At the HSE06 level, Lu3CuGeS7 (space group P6_3) shows a calculated direct band gap of 2.751 eV.
At the PBEsol level, SrCa3Pt2Pd (space group R3m) (R3m order with 25% unlike pairs) shows a formation energy per atom of -0.69 eV/atom.
At the r2SCAN+D3(BJ) level, Pt2PdSe6 (space group P-31m) (+1.5% shear strain between [11-20] and [1-100]) shows a DOS near E_F (about ±0.2 eV) of 0.237 states/eV per atom, a strain energy of 0.830 meV atom⁻¹ and a shearing stress (τ) of 0.868 GPa.
According to PBEsol, Cs2CaMn2Te4 (space group C2/m) (remark: not the ground state) has an atomic volume of 35.3 Å3/atom.
At the PBEsol level, Ca2ZnSb2 (space group C2/m) (-1% biaxial strain in the (010) plane) shows a DOS near E_F (about ±0.2 eV) of 0.185 states/eV per atom, a strain energy of 1.432 meV atom⁻¹ and a direction-averaged in-plane stress σ_ip (positive for tension) of -0.859 GPa.
According to SevenNet-l3i5 (machine-learned potential), Cu6AlSn (space group P-6m2) has a formation energy per atom of -0.08 eV/atom.
At the r2SCAN level, CuNbO3 (space group C2/m) (+1.5% uniaxial strain along [001], other dimensions held) (remark: doubtful) shows a hole effective mass (harmonic mean over directions) of 4.588 m_0.
At the PBEsol level, Mo4Co2NiPt (space group Pmm2) shows an atomic volume of 13.2 Å3/atom.
At the r2SCAN+rVV10 level, TiVPtS6 (space group Cm) (-2% biaxial strain in the (010) plane) shows a largest single-site spin moment (m_max) of 1.178 μ_B.
At the HSE06 level, Cu3SiTe4 (space group I-42m) (remark: doubtful: it includes the strain energy of another functional's geometry) shows a formation energy per atom of -0.18 eV/atom.
According to LAK, sodium carbide (space group P-6m2) (remark: doubtful: it includes the strain energy of another functional's geometry) has a formation energy per atom of 2.31 eV/atom. Measurements on Na2C2 (I41/acd) find a formation enthalpy of 17.18 kJ/mol (298 K).
According to PET-OMat-S (machine-learned potential), La2YNi9 (space group R-3m) has a Voigt–Reuss–Hill shear modulus of 44.06 GPa, a VRH Young's modulus of 117.5 GPa, a single-crystal elastic constant C11 of 182.9 GPa, a single-crystal elastic constant C12 of 103.0 GPa, a single-crystal elastic constant C13 of 76.42 GPa and a single-crystal elastic constant C33 of 183.7 GPa.
At the rev-vdW-DF2 level, InGa7Se7S (space group P3m1) shows an effective mass of electrons of 0.10 m_0.
At the PBEsol level, Ag4In3 (space group I4mm) shows an atomic volume of 19.7 Å3/atom.
At the HSE06 level, Mg3Hg2SeTe4 (space group R3m) (-1% biaxial strain in the (0001) plane) shows a calculated direct band gap of 1.200 eV, a strain energy of 1.578 meV atom⁻¹ and a direction-averaged in-plane stress σ_ip (positive for tension) of -0.777 GPa.
According to r2SCAN, TiAl5TaRe2 (space group Cm) has a formation energy per atom of -0.30 eV/atom.